First-principles data

SiMe3F adsorbed on α-quartz SiO2(0001) with 9.7 geminal silanols per nm² (non-dissociative adsorption, θ = 0.70 nm⁻²) was studied in r²SCAN+rVV10, where its surface distortion energy equals 0.04 eV, its distortion energy of the adsorbate, E_dist,ads equals 0.01 eV, its adsorbate-surface interaction energy relative to the deformed fragments equals -0.54 eV and its dispersion component of the adsorption energy from the nonlocal correlation functional equals -0.26 eV.
(benzene)(1,3-cyclohexadiene)ruthenium adsorbed on bare β-Mo2N(001) (non-dissociative adsorption, θ = 0.69 nm⁻²) was studied in r²SCAN+rVV10 (remark: partly dissociated, with a bond stretched by over 18%; the surface is metastable, as it has a lower form), where its surface distortion energy equals 1.05 eV, its distortion energy of the adsorbate, E_dist,ads equals 5.67 eV, its adsorbate-surface interaction energy relative to the deformed fragments equals -9.78 eV and its dispersion component of the adsorption energy from the nonlocal correlation functional equals -1.19 eV.
Within r²SCAN+rVV10, hydroxylated α-Al2O3(1-102) with 4.1 terminal OH and 4.1 bridging OH per nm², with HfCl4 adsorbed (non-dissociative adsorption, θ = 0.82 nm⁻²) (remark: a bond of the surface opens) is found to have a surface distortion energy of 2.82 eV, a distortion energy of the adsorbate, E_dist,ads of 3.59 eV, an adsorbate-surface interaction energy relative to the deformed fragments of -9.82 eV, a dispersion component of the adsorption energy from the nonlocal correlation functional of -0.72 eV, an adsorption-induced change in zero-point energy of 0.05 eV and a highest adsorbate harmonic frequency of 395 1/cm.
Sn(NMe2)4 adsorbed on bare Cu(111) (non-dissociative adsorption, θ = 0.67 nm⁻²) was studied in r²SCAN+rVV10 (remark: partly dissociated, with a bond stretched by over 18%; at best metastable, as a reacted form is lower in r2SCAN+rVV10), where its surface distortion energy equals 0.20 eV, its distortion energy of the adsorbate, E_dist,ads equals 2.62 eV, its adsorbate-surface interaction energy relative to the deformed fragments equals -5.32 eV and its dispersion component of the adsorption energy from the nonlocal correlation functional equals -1.17 eV.
Within r²SCAN+rVV10, Ru(C5H7O2)3 at the bare W(110) surface (non-dissociative adsorption, θ = 0.67 nm⁻²) (remark: partly dissociated, with a bond stretched by over 18%; at best metastable, as a reacted form is lower in r2SCAN+rVV10) is found to have a surface distortion energy of 0.78 eV, a distortion energy of the adsorbate, E_dist,ads of 9.32 eV, an adsorbate-surface interaction energy relative to the deformed fragments of -16.70 eV and a dispersion component of the adsorption energy from the nonlocal correlation functional of -1.94 eV.
Al(NMe2)3 adsorbed on bare Ge(100), with buckled dimers (p(2×2)) (non-dissociative adsorption, θ = 0.78 nm⁻²) was studied in r²SCAN+rVV10, where its surface distortion energy equals 0.86 eV, its distortion energy of the adsorbate, E_dist,ads equals 2.63 eV, its adsorbate-surface interaction energy relative to the deformed fragments equals -6.26 eV and its dispersion component of the adsorption energy from the nonlocal correlation functional equals -0.66 eV.
tricarbonyl(1,3-cyclohexadiene)ruthenium adsorbed on Si0.5Ge0.5(100)-(2×1), with one H on each dimer atom (non-dissociative adsorption, θ = 0.82 nm⁻²) was studied in r²SCAN+rVV10 (remark: one random arrangement of the alloy), where its surface distortion energy equals 0.00 eV, its distortion energy of the adsorbate, E_dist,ads equals 0.01 eV, its adsorbate-surface interaction energy relative to the deformed fragments equals -0.50 eV and its dispersion component of the adsorption energy from the nonlocal correlation functional equals -0.40 eV.
TiF4 adsorbed on bare Rh(111) (coverage 1.01 per nm², intact) was studied in r²SCAN+rVV10, where its surface distortion energy equals 0.11 eV, its distortion energy of the adsorbate, E_dist,ads equals 2.65 eV, its adsorbate-surface interaction energy relative to the deformed fragments equals -3.68 eV, its dispersion component of the adsorption energy from the nonlocal correlation functional equals -0.44 eV, its adsorption-induced change in zero-point energy equals 0.00 eV and its highest adsorbate harmonic frequency equals 737 1/cm.
ZnEt2 adsorbed on chlorinated monoclinic HfO2(-111), with 2.3 terminal Cl and 6.9 bridging Cl per nm² (non-dissociative adsorption, θ = 0.76 nm⁻²) was studied in r²SCAN+rVV10, where its surface distortion energy equals 0.01 eV, its distortion energy of the adsorbate, E_dist,ads equals 0.02 eV, its adsorbate-surface interaction energy relative to the deformed fragments equals -0.58 eV and its dispersion component of the adsorption energy from the nonlocal correlation functional equals -0.36 eV.
NF3/m-ZrO2(-111) (clean surface) (non-dissociative adsorption, θ = 0.75 nm⁻²) was studied in r²SCAN+rVV10 (remark: at best metastable, as a reacted form is lower in r2SCAN+rVV10), where its surface distortion energy equals 0.02 eV, its distortion energy of the adsorbate, E_dist,ads equals 0.01 eV, its adsorbate-surface interaction energy relative to the deformed fragments equals -0.51 eV, its dispersion component of the adsorption energy from the nonlocal correlation functional equals -0.22 eV, its adsorption-induced change in zero-point energy equals 0.04 eV and its highest adsorbate harmonic frequency equals 1065 1/cm.
Within r²SCAN+rVV10, tricarbonyl(2,3-dimethylbutadiene)ruthenium adsorbed on 4H-SiC(0001), with one OH on each top Si atom (coverage 1.02 per nm², intact) (remark: an idealized termination) is found to have a surface distortion energy of 0.03 eV, a distortion energy of the adsorbate, E_dist,ads of 0.01 eV, an adsorbate-surface interaction energy relative to the deformed fragments of -0.65 eV and a dispersion component of the adsorption energy from the nonlocal correlation functional of -0.47 eV.
CF4 on NH-terminated θ-TaN(0001), a complete NH layer occupying the next N sites (non-dissociative adsorption, θ = 1.12 nm⁻²) was studied in r²SCAN+rVV10 (remark: an idealized termination), where its surface distortion energy equals 0.00 eV, its distortion energy of the adsorbate, E_dist,ads equals 0.00 eV, its adsorbate-surface interaction energy relative to the deformed fragments equals -0.21 eV, its dispersion component of the adsorption energy from the nonlocal correlation functional equals -0.17 eV, its adsorption-induced change in zero-point energy equals 0.01 eV and its highest adsorbate harmonic frequency equals 1241 1/cm.
Si(100)-(2×1) with one F on each dimer atom and adsorbed CF4 (non-dissociative adsorption, θ = 0.85 nm⁻²) was studied in r²SCAN+rVV10, where its surface distortion energy equals 0.01 eV, its distortion energy of the adsorbate, E_dist,ads equals 0.01 eV, its adsorbate-surface interaction energy relative to the deformed fragments equals -0.29 eV, its dispersion component of the adsorption energy from the nonlocal correlation functional equals -0.18 eV, its adsorption-induced change in zero-point energy equals 0.02 eV and its highest adsorbate harmonic frequency equals 1252 1/cm.
ZrCl4 adsorbed on bare C54-TiSi2(001) (coverage 0.64 per nm², intact) was studied in r²SCAN+rVV10 (remark: partly dissociated, with a bond stretched by over 18%; the thin slab distorts; the surface is metastable, as it has a lower form), where its surface distortion energy equals 0.54 eV, its distortion energy of the adsorbate, E_dist,ads equals 4.00 eV, its adsorbate-surface interaction energy relative to the deformed fragments equals -8.56 eV, its dispersion component of the adsorption energy from the nonlocal correlation functional equals -0.64 eV, its adsorption-induced change in zero-point energy equals 0.01 eV and its highest adsorbate harmonic frequency equals 421 1/cm.
Within r²SCAN+rVV10, TiCl4 adsorbed on bare Ru(10-10) (coverage 1.09 per nm², intact) is found to have a surface distortion energy of 0.21 eV, a distortion energy of the adsorbate, E_dist,ads of 4.42 eV, an adsorbate-surface interaction energy relative to the deformed fragments of -9.36 eV, a dispersion component of the adsorption energy from the nonlocal correlation functional of -0.84 eV, an adsorption-induced change in zero-point energy of 0.00 eV and a highest adsorbate harmonic frequency of 289 1/cm.
Within r²SCAN+rVV10, NH3 adsorbate on a bare β-Si3N4(0001) slab (non-dissociative adsorption, θ = 0.67 nm⁻²) (remark: the surface is metastable, as it has a lower form) is found to have a surface distortion energy of 0.39 eV, a distortion energy of the adsorbate, E_dist,ads of 0.08 eV, an adsorbate-surface interaction energy relative to the deformed fragments of -3.39 eV, a dispersion component of the adsorption energy from the nonlocal correlation functional of -0.15 eV, an adsorption-induced change in zero-point energy of 0.14 eV and a highest adsorbate harmonic frequency of 3538 1/cm.
Within r²SCAN+rVV10, HCl on Mo(110) with one threefold-hollow O per two surface Mo atoms in a (2×1) arrangement (non-dissociative adsorption, θ = 0.89 nm⁻²) (remark: at best metastable, as a reacted form is lower in r2SCAN+rVV10) is found to have a surface distortion energy of 0.06 eV, a distortion energy of the adsorbate, E_dist,ads of 0.01 eV, an adsorbate-surface interaction energy relative to the deformed fragments of -0.49 eV, a dispersion component of the adsorption energy from the nonlocal correlation functional of -0.19 eV, an adsorption-induced change in zero-point energy of 0.05 eV and a highest adsorbate harmonic frequency of 2592 1/cm.
Within r²SCAN+rVV10, HBr on the clean Ti-terminated TiN(111) surface (non-dissociative adsorption, θ = 1.08 nm⁻²) (remark: the slab's magnetism is unchecked; the slab's magnetism is probably much exaggerated; at best metastable, as a reacted form is lower in r2SCAN+rVV10) is found to have a surface distortion energy of 0.02 eV, a distortion energy of the adsorbate, E_dist,ads of 0.03 eV, an adsorbate-surface interaction energy relative to the deformed fragments of -0.55 eV, a dispersion component of the adsorption energy from the nonlocal correlation functional of -0.18 eV, an adsorption-induced change in zero-point energy of 0.01 eV and a highest adsorbate harmonic frequency of 2109 1/cm.
aniline adsorbed on hydroxylated β-Ga2O3(010), with 5.8 terminal OH and 5.8 bridging OH per nm² (non-dissociative adsorption, θ = 0.73 nm⁻²) was studied in r²SCAN+rVV10, where its surface distortion energy equals 0.40 eV, its distortion energy of the adsorbate, E_dist,ads equals 0.04 eV, its adsorbate-surface interaction energy relative to the deformed fragments equals -1.67 eV and its dispersion component of the adsorption energy from the nonlocal correlation functional equals -0.40 eV.
Within r²SCAN+rVV10, ZrCp(NMe2)3 adsorbed on bare amorphous InGaZnO4 (non-dissociative adsorption, θ = 0.86 nm⁻²) (remark: one small patch, and a learned potential made the glass; at best metastable, as a reacted form is lower in r2SCAN+rVV10) is found to have a surface distortion energy of 1.52 eV, a distortion energy of the adsorbate, E_dist,ads of 1.93 eV, an adsorbate-surface interaction energy relative to the deformed fragments of -7.13 eV and a dispersion component of the adsorption energy from the nonlocal correlation functional of -1.01 eV.
Within r²SCAN+rVV10, SiMe2(NMe2)2 adsorbed on bare rutile TiO2(110) (non-dissociative adsorption, θ = 0.87 nm⁻²) is found to have a surface distortion energy of 0.71 eV, a distortion energy of the adsorbate, E_dist,ads of 0.90 eV, an adsorbate-surface interaction energy relative to the deformed fragments of -3.03 eV and a dispersion component of the adsorption energy from the nonlocal correlation functional of -0.84 eV.
Within r²SCAN+rVV10, a chlorotrimethylsilane molecule adsorbed on the clean (110) face of RuO2 (non-dissociative adsorption, θ = 0.85 nm⁻²) (remark: the slab's magnetism is unchecked; the slab's magnetism is probably much exaggerated; at best metastable, as a reacted form is lower in r2SCAN+rVV10) is found to have a surface distortion energy of 0.09 eV, a distortion energy of the adsorbate, E_dist,ads of 0.11 eV, an adsorbate-surface interaction energy relative to the deformed fragments of -1.64 eV and a dispersion component of the adsorption energy from the nonlocal correlation functional of -0.52 eV.
ethanethiol adsorbed on clean Co(0001) (non-dissociative adsorption, θ = 1.19 nm⁻²) was studied in r²SCAN+rVV10 (remark: at best metastable, as a reacted form is lower in r2SCAN+rVV10), where its surface distortion energy equals 0.12 eV, its distortion energy of the adsorbate, E_dist,ads equals 0.03 eV, its adsorbate-surface interaction energy relative to the deformed fragments equals -1.59 eV and its dispersion component of the adsorption energy from the nonlocal correlation functional equals -0.38 eV.
C2H6 adsorbate on a clean bixbyite Y2O3(111) slab (non-dissociative adsorption, θ = 0.52 nm⁻²) was studied in r²SCAN+rVV10, where its surface distortion energy equals 0.01 eV, its distortion energy of the adsorbate, E_dist,ads equals 0.01 eV, its adsorbate-surface interaction energy relative to the deformed fragments equals -0.52 eV and its dispersion component of the adsorption energy from the nonlocal correlation functional equals -0.22 eV.
MoO2Cl2 on the fluorinated (111) surface of bixbyite In2O3 carrying 3.4 bridging F atoms per nm² (non-dissociative adsorption, θ = 0.56 nm⁻²) was studied in r²SCAN+rVV10 (remark: a bond of the surface opens), where its surface distortion energy equals 2.41 eV, its distortion energy of the adsorbate, E_dist,ads equals 1.77 eV, its adsorbate-surface interaction energy relative to the deformed fragments equals -6.10 eV, its dispersion component of the adsorption energy from the nonlocal correlation functional equals -0.52 eV, its adsorption-induced change in zero-point energy equals 0.04 eV and its highest adsorbate harmonic frequency equals 1025 1/cm.
Within r²SCAN+rVV10, N2O on a (2×2)-O overlayer at fcc hollows on Ir(111), θ_O = 1/4 ML (non-dissociative adsorption, θ = 0.98 nm⁻²) (remark: at best metastable, as a reacted form is lower in r2SCAN+rVV10) is found to have a surface distortion energy of 0.09 eV, a distortion energy of the adsorbate, E_dist,ads of 0.00 eV, an adsorbate-surface interaction energy relative to the deformed fragments of -0.78 eV, a dispersion component of the adsorption energy from the nonlocal correlation functional of -0.22 eV, an adsorption-induced change in zero-point energy of 0.03 eV and a highest adsorbate harmonic frequency of 2417 1/cm.
Within r²SCAN+rVV10, H2S adsorbed on GaN(10-10), with one OH on each top Ga and one H on each top N (coverage 1.01 per nm², intact) is found to have a surface distortion energy of 0.10 eV, a distortion energy of the adsorbate, E_dist,ads of 0.01 eV, an adsorbate-surface interaction energy relative to the deformed fragments of -0.55 eV, a dispersion component of the adsorption energy from the nonlocal correlation functional of -0.16 eV, an adsorption-induced change in zero-point energy of 0.07 eV and a highest adsorbate harmonic frequency of 2563 1/cm.